Simulation summary

CuK2P (space group Cmcm), holes; r2SCAN with spin–orbit coupling (remark: The undoped crystal's own electrons and holes change the coefficient by 10 μV/K or more up to 10¹⁸ per cm³ at 900 K, and the second set's often at heavier doping and lower temperature too. Those values hang on the gap, and on giving electrons and holes the same relaxation time. r2SCAN usually makes a gap too narrow. HSE06 gives these bands a gap of 1.88 eV); maximum PF/τ at room temperature: 10 ×10¹⁰ W/(m K² s); maximum PF/τ at 600 K: 20 ×10¹⁰ W/(m K² s); maximum PF/τ at 900 K: 27 ×10¹⁰ W/(m K² s)